Computed values

compound, symmetry, theory, compression modulus [GPa]
Ca2Ir2In, P4/mbm, PET-OMAD-S (machine-learned potential), 90